{"compound": "Ag2Ga2Te3Se", "space_group": "C2", "method": "r²SCAN", "r2SCAN high-frequency relative permittivity": 9.43}
{"compound": "Nd2PtO4", "space_group": "Cmce", "method": "r²SCAN", "r2SCAN high-frequency relative permittivity": 6.40}